Within PBEsol, a neutral Zn vacancy in B2 TiZn (Pm-3m) (32-atom cell, Ti-rich) is found to have a formation enthalpy of 1.6 eV.
Within PBE, substitutional I on the Se site (I_Se) (site 3 of 3) in a sheet of W2MoS3Se3 (11.1% I) (remark: doubtful) is found to have a conduction band minimum below the vacuum level of 3.6 eV.
Within PBE+D3(BJ), an atomically thin sheet of Pt4SSe7 (Pm) (2 layers) (remark: doubtful) is found to have a conduction band minimum below the vacuum level of 4.5 eV.
Within optB86b-vdW, TiGeSi(110) surface (F222) (4.2 Å film) (remark: doubtful) is found to have an E_vac − E_F of 4.0 eV.
Within rigid-ion Morse (force field), MnZrO3 (R3c) (remark: not the ground state) is found to have a volume of 12 Å^3/atom.
Within r2SCAN, Ca3H2I4(100) surface (I4/mmm) (4.5 Å film) is found to have a surface energy γ of 0.2 J m-2.
Within PBEsol, Heusler NbRu2Al(110) surface (8.7 Å film) is found to have a surface energy γ of 2.8 J m-2.
NbWMo2 (Cmm2) was studied in PBE, where its bulk modulus B equals 247 GPa.
Within r2SCAN, 18R-zinc sulfide (R3m) is found to have a calculated widest DOS gap near the Fermi level E_F of 2.819 eV and a calculated energy gap between occupied and unoccupied states of 2.819 eV. When ZnS (phase not stated) is measured, the band gap is 3.6 eV (300 K).
Al substituting for Ga in chalcopyrite CuGaSe2 (I-42d) (1 in 8) was studied in rev-vdW-DF2, where its calculated energy gap between occupied and unoccupied states equals 0.079 eV.
Within PET-MAD-S 1.6 (machine-learned potential), the (001) surface of C49 TiSi2 (Cmcm) (8.9 Å film) is found to have a surface energy γ of 1.9 J m-2.
Sn3Ge(11-20) surface (P3m1) (9.1 Å film, hydrogen-capped) was studied in LDA, where its conduction band minimum below the vacuum level equals 4.3 eV.
Cl substituting for Te in Cd4Se3Te (P4/mmm) (1 in 4) was studied in r2SCAN, where its lattice parameter a equals 4.090 Å, its unit cell dimension c equals 11.53 Å, its average nearest-neighbor distance at the 6-coordinate dopant site equals 2.933 Å and its change in average atomic volume equals -1.142 %.
Co3Cu (Pm-3m) was studied in MACE-MPA-0 (machine-learned potential), where its volume equals 11 Å^3/atom.
dihafnium silicide (I4/mcm) was studied in LDA, where its density of states within about 0.2 eV of the Fermi energy equals 0.418 states/eV per atom.
Within PBE, substitutional C on the Ge site (C_Ge) in GeSi5 (P-3m1) (1 in 6) is found to have a calculated widest DOS gap near the Fermi level E_F of 0.488 eV and a calculated energy gap between occupied and unoccupied states of 0.488 eV.